When CoNi (#166) is calculated with SevenNet-0 (machine-learned potential), the E<sub>form</sub> is -0.01 eV atom⁻¹.
When Mg<sub>2</sub>SSe (#156) is calculated with PET-OMAD-S (machine-learned potential), the E<sub>form</sub> is -1.31 eV atom⁻¹.
We ran PET-MAD-S 1.6 (machine-learned potential) on TaW<sub>6</sub> (#12) and found that its E<sub>form</sub> is -0.04 eV atom⁻¹.
When TaVH (#8) is calculated with DFT (PBEsol), the E<sub>form</sub> is -0.14 eV atom⁻¹.
We ran DFT (PBE) on RuRhCoAl<sub>3</sub> (#38) (remark: doubtful: it includes the strain energy of another functional's geometry) and found that its E<sub>form</sub> is -0.78 eV atom⁻¹.
When Al<sub>4</sub>AsSb<sub>3</sub> (#160) is calculated with DFT (r2SCAN), the E<sub>form</sub> is -0.33 eV atom⁻¹.
We ran DFT (PBEsol) on PbSi2 (P-6m2) (remark: doubtful: it includes the strain energy of another functional's geometry) and found that its E<sub>form</sub> is 0.37 eV atom⁻¹.
Experiment gives CeS (Fm-3m) a formation enthalpy of -459.4 kJ/mol (298 K). We ran DFT (PBEsol) on rock-salt CeS and found that its E<sub>form</sub> is -2.09 eV atom⁻¹.